According to DFT (r2SCAN), a nearest-neighbor C_O–C_Al pair in α-alumina (charge 0, C1 symmetry, local vibrational mode: the highest of 3, shared by the defect's C and C) (remark: its lab check passed, but had no case like this) has a harmonic wavenumber ν̃ of 1526 cm-1 and a harmonic vibrational frequency with carbon-13 substituted for both of the defect's carbon-12 atoms of 1468 cm-1.
At the rev-vdW-DF2 level, the band of the scissor of CH2 bonded to C and Si (one mode per cell) at the reacting site after the step O-H* + O-Si(nPr)Cl2* → (O)2Si(nPr)Cl* + HCl (earlier: Si(nPr)Cl3 binds at O-H and loses Cl as HCl) on amorphous SiO2 with 4.1 OH per nm² (1.5 nm² cell) (remark: such values missed their lab check in r2SCAN+rVV10; one small patch, and a learned potential made the glass; the product may have lower forms) shows a band position (harmonic approximation) of 1384 cm-1.